Simulation summary

[rev-vdW-DF2] CoCl adsorbed on Si-terminated CoSi2(111) precovered with 5.4 Co per nm², 1.12 nm² cell (remark: this method missed its lab check on clean surfaces): formation energy relative to Co(s), HCl(g) and H2(g) = -1.15 eV, E_ads − E_ads(clean surface), positive if weaker = 0.02 eV
[HSE06 hybrid DFT] Cl interstitial in 2:1:2 (In:Ga:Zn) amorphous In-Ga-Zn oxide, at a site where it rests at charge -1 as a chloride ion, with Cl bonded to Zn at 2.36 Å, In at 2.58 Å, In at 2.83 Å, Fermi level at the conduction band minimum, against ½Cl2 (remark: a learned potential made the glass; not checked against measurements; one site in one model; includes a lasting rearrangement of the glass): E^f (q = -1) = -1.40 eV
[optB88-vdW//rev-vdW-DF2] atomic H adsorbed on Ru/Si-terminated CsCl-type RuSi(110) precovered with 8.2 CH3 per nm², 0.97 nm² cell (remark: the same calculation in rev-vdW-DF2 missed its lab check on clean surfaces; the surface itself rearranges): formation energy relative to H2(g) = -0.22 eV, E_ads − E_ads(clean surface), positive if weaker = -0.03 eV
[RPBE//rev-vdW-DF2] atomic H adsorbed on Al-terminated RuAl(100) precovered with 5.6 I per nm², 1.07 nm² cell (remark: the same calculation in rev-vdW-DF2 missed its lab check on clean surfaces): formation energy relative to H2(g) = -0.04 eV, E_ads − E_ads(clean surface), positive if weaker = 0.12 eV
[RPBE//rev-vdW-DF2] CH2CH2OH adsorbed on Ir(111) precovered with 1.9 hfac per nm², 1.61 nm² cell, hfac: hexafluoroacetylacetonate (remark: the same calculation in rev-vdW-DF2 missed its lab check on clean surfaces): formation energy relative to CH4(g), H2O(g) and H2(g) = 3.29 eV
[r2SCAN meta-GGA] interstitial hydrogen near the GeO2/Ge(110) heterointerface, 0.9 Å into the amorphous GeO2 from interface 2, bonded to 1 O at charge +1, bonded to 1 O at charge -1, Fermi level at the VBM of Ge, against H2 molecules (remark: one site in one model; not checked against measurements): defect formation energy E_f for q = +1 = 0.05 eV
[HSE06 hybrid DFT] Ga vacancy near the Al2O3/As-terminated In0.5Ga0.5As(001) interface, 5.4 Å into the In0.5Ga0.5As from interface 1, the upper As-terminated (001) face of In0.5Ga0.5As against Al2O3, at a site bonded to 4 As, Fermi level at the VBM of In0.5Ga0.5As, against α-Ga (remark: one site in one model; a hybrid's energy for a metal is a doubtful reference; not checked against measurements): defect formation energy E_f for q = -2 = 4.09 eV, defect formation energy E_f for q = -3 = 4.62 eV
[HISS] missing As atom near the Al2O3/GaAs(001) interface, As-terminated on the GaAs side, 6.5 Å into the GaAs from interface 1, the upper As-terminated (001) face of GaAs against Al2O3, at a site bonded to 4 Ga, Fermi level at the VBM of GaAs, against grey As (remark: one site in one model; not checked against measurements): defect formation energy E_f for q = +3 = 3.02 eV, defect formation energy E_f for q = +2 = 3.26 eV, defect formation energy E_f for q = +1 = 3.14 eV, defect formation energy E_f for q = 0 = 4.14 eV
[optB88-vdW//rev-vdW-DF2] HCO(ads) on Mo(110) with an initial EtCp coverage of 2.3 per nm², 1.75 nm² cell (remark: the same calculation in rev-vdW-DF2 missed its lab check on clean surfaces): formation energy relative to CH4(g), H2O(g) and H2(g) = 0.28 eV
[HSE06 hybrid DFT] substitutional silicon (Si_Al) near the interface in an amorphous Al2O3-on-InGa3Zn2O8 stack, both layers amorphous, 0.3 Å into the amorphous Al2O3 from interface 2, at a site bonded to 4 O, Fermi level at the VBM of amorphous InGa3Zn2O8, against Si and fcc Al (remark: one site in one model; a hybrid's energy for a metal is a doubtful reference; not checked against measurements): defect formation energy E_f for q = +1 = -2.47 eV
[HISS] O-vacancy defect near the interface of an amorphous La2O3 film on amorphous SiO2, 3.3 Å into the amorphous SiO2 from interface 2, at a site bonded to 2 Si, Fermi level at the VBM of amorphous La2O3, against O2 molecules (remark: one site in one model; a nearby site is lower; a lower state of another sort isn't counted; not checked against measurements): defect formation energy E_f for q = +2 = 2.25 eV
[rev-vdW-DF2] cyclic surface species [C(CH2CH3)CH2CH2CH2CH2] on the Al termination of Ni2Al3(10-11) (remark: this method missed its lab check): ΔE_form (ref. CH4(g) and H2(g)) = 4.24 eV
[RPBE//rev-vdW-DF2] adsorbed H atom on the Al-terminated Al3Ta(110) surface precovered with 5.7 I atoms/nm², 1.4 nm² cell (remark: the same calculation in rev-vdW-DF2 missed its lab check on clean surfaces): formation energy relative to H2(g) = -0.31 eV, E_ads − E_ads(clean surface), positive if weaker = -0.46 eV
[RPBE//rev-vdW-DF2] PF/Mo5Si3(110) (Si-terminated) (remark: the same calculation in rev-vdW-DF2 missed its lab check): formation energy relative to HF(g), PH3(g) and H2(g) = -0.80 eV
[r2SCAN+rVV10//rev-vdW-DF2] SiH2CH3 on Si-terminated tetragonal MoSi2(112) in the presence of preadsorbed iodine (5.6 × 10¹⁴ atoms/cm²), 1.24 nm² cell (remark: the same calculation in rev-vdW-DF2 missed its lab check on clean surfaces; the layer rearranges into a higher form than its reference, and a lower one may exist; the search may have missed a lower arrangement of the layer): formation energy relative to CH4(g), SiH4(g) and H2(g) = 0.20 eV, E_ads − E_ads(clean surface), positive if weaker = 0.87 eV
[r2SCAN+rVV10//rev-vdW-DF2] atomic H adsorbed on Ni-terminated δ-Ni2Si(100) (axes b < a < c) precovered with 13.4 Si per nm², 1.05 nm² cell (remark: the same calculation in rev-vdW-DF2 missed its lab check on clean surfaces; the surface itself rearranges): formation energy relative to H2(g) = -0.96 eV, E_ads − E_ads(clean surface), positive if weaker = -0.62 eV
[optB88-vdW//rev-vdW-DF2] Al(CH3) adsorbed on Al/Rh-terminated RhAl(110) precovered with 8.9 C per nm², 1.01 nm² cell (remark: the same calculation in rev-vdW-DF2 missed its lab check on clean surfaces; the surface itself rearranges; the layer rearranges into a lower form than its reference; may include a further rebuilding of the surface; the layer is metastable): formation energy relative to Al(s), CH4(g) and H2(g) = -1.87 eV, E_ads − E_ads(clean surface), positive if weaker = -0.84 eV
[RPBE//rev-vdW-DF2] SiCl on Si-terminated tetragonal WSi2(112) in the presence of preadsorbed oxygen (12.1 × 10¹⁴ atoms/cm²), 1.24 nm² cell (remark: the same calculation in rev-vdW-DF2 missed its lab check on clean surfaces; the surface itself rearranges; the layer rearranges into a higher form than its reference, and a lower one may exist; an adsorbed state may be short-lived; may include a further rebuilding of the surface): formation energy relative to SiH4(g), HCl(g) and H2(g) = 0.05 eV, E_ads − E_ads(clean surface), positive if weaker = 0.70 eV
[rev-vdW-DF2] COOH adsorbed on CO-precovered Ru(0001) with 5.9 CO per nm², 1.02 nm² cell (remark: this method missed its lab check on clean surfaces): formation energy relative to H2O(g), CH4(g) and H2(g) = 0.89 eV, E_ads − E_ads(clean surface), positive if weaker = -0.13 eV
[rev-vdW-DF2] Mo(NH3)I2 bound to the (001) face of β-Mo2N terminated by both molybdenum and nitrogen (remark: this method missed its lab check; some starts fell apart, so it may be short-lived): energy of formation from Mo(s), HI(g), NH3(g) and H2(g) = -4.26 eV
[r2SCAN+rVV10//rev-vdW-DF2] CH3C on the Al-terminated (110) surface of D0₂₃ ZrAl3 (remark: the same calculation in rev-vdW-DF2 missed its lab check): ΔE_form (ref. CH4(g) and H2(g)) = 2.14 eV
[r2SCAN meta-GGA] interstitial O in amorphous In-Ga-Zn oxide (In:Ga:Zn = 3:1:2), at a site where it rests at charge 0 as a peroxide ion, with O bonded to Ga at 1.86 Å, In at 2.27 Å, and O bonded to Zn at 2.02 Å, In at 2.32 Å, Fermi level at the conduction band minimum, against ½O2 (remark: a learned potential made the glass; not checked against measurements, and a related check on crystals missed; one site in one model): E^f (q = -2) = -0.39 eV
[r2SCAN meta-GGA] interstitial H near the interfaces of ZrO2 over SiO2 on Si(001), 0.3 Å into the amorphous SiO2 from interface 4, the lower (001) face of Si against SiO2, bonded to 1 O at charge +1, bonded to 1 Si at charge -1, Fermi level at the VBM of Si, against H2 molecules (remark: one site in one model; not checked against measurements): defect formation energy E_f for q = 0 = 1.44 eV
[HSE06 hybrid DFT] interstitial Cl near the interface of SiO2 on Si3N4, 2.5 Å into the amorphous SiO2 from interface 2, bonded to 1 N at charge +1, bonded to 1 Si at charge -1, Fermi level at the VBM of amorphous Si3N4, against Cl2 molecules (remark: one site in one model; not checked against measurements): defect formation energy E_f for q = 0 = 2.21 eV, defect formation energy E_f for q = -1 = 3.42 eV
[HISS] F interstitial in 3:1:1 (In:Ga:Zn) amorphous In-Ga-Zn oxide, at a site where it rests at charge -1 as a fluoride ion, with F bonded to In at 2.20 Å, In at 2.25 Å, Zn at 2.26 Å, Fermi level at the conduction band minimum, against ½F2 (remark: a learned potential made the glass; not checked against measurements; one site in one model): E^f (q = -1) = -3.19 eV
[r2SCAN meta-GGA] V_O near the SiO2/Si(111) interface, 2.2 Å into the amorphous SiO2 from interface 2, at a site bonded to 2 Si, Fermi level at the VBM of Si, against O2 molecules (remark: one site in one model; the carrier is trapped on other atoms nearby; its rebonding leaves an atom further out short of a bond; not checked against measurements): defect formation energy E_f for q = +1 = 6.35 eV
[DD-PBE0] O vacancy filled by one H in amorphous In-Hf-Zn oxide, In:Hf:Zn atomic ratio 3:1:2, mean over sites, Fermi level at the conduction band minimum, against ½O2 and ½H2 (remark: a learned potential made the glass; not checked against measurements; some of its traps are shallow in r2SCAN, and may ionise in a larger cell; at some sites another trap is over 1 eV lower): E^f (q = -1) = 4.05 eV
[r2SCAN meta-GGA] oxygen interstitial (O_i) in low-density amorphous InGaZnO4, density 5.53 g/cc, at a site where it rests at charge 0 as a peroxide ion, with O bonded to Zn at 2.06 Å, Ga at 2.28 Å, In at 2.38 Å, and O bonded to Zn at 2.01 Å, In at 2.19 Å, Fermi level at the conduction band minimum, against ½O2 (remark: a learned potential made the glass; not checked against measurements, and a related check on crystals missed; a single hole may be bound too weakly; one site in one model): E^f (q = -1) = -0.10 eV
[HISS] interstitial O in amorphous In-Ga-Zn oxide (In:Ga:Zn = 2:1:3), at a site where it rests at charge 0 as a peroxide ion, with O bonded to Zn at 1.98 Å, Zn at 2.06 Å, Zn at 2.07 Å, and O bonded to Zn at 1.92 Å, In at 2.20 Å, Fermi level at the conduction band minimum, against ½O2 (remark: a learned potential made the glass; not checked against measurements, and a related check on crystals missed; one site in one model): E^f (q = 0) = 0.48 eV, E^f (q = -2) = -1.83 eV
[rev-vdW-DF2] CHOH adsorbed on Rh(211) precovered with 9.4 CO per nm², 1.07 nm² cell (remark: this method missed its lab check on clean surfaces): formation energy relative to CH4(g), H2O(g) and H2(g) = 1.21 eV
[HISS] interstitial F in non-crystalline In-Zn oxide of metal ratio In:Zn = 2:1, at a site where it rests at charge -1 as a fluoride ion, with F bonded to Zn at 1.95 Å, In at 2.30 Å, Zn at 2.47 Å, Fermi level at the conduction band minimum, against ½F2 (remark: a learned potential made the glass; not checked against measurements; one site in one model; includes a lasting rearrangement of the glass): E^f (q = -1) = -3.83 eV
[HISS] interstitial O atom in the vicinity of the a-SiO2/a-InGaZnO4 interface, 3.7 Å into the amorphous InGaZnO4 from interface 1, bonded to 1 O at charge +2, bonded to 2 Ga + 1 In at charge -2, Fermi level at the VBM of amorphous InGaZnO4, against O2 molecules (remark: one site in one model; includes a wider rearrangement of the stack; not converged with the cell's size; its depth differs with its charge; not checked against measurements): defect formation energy E_f for q = +2 = -2.99 eV, defect formation energy E_f for q = -2 = 6.01 eV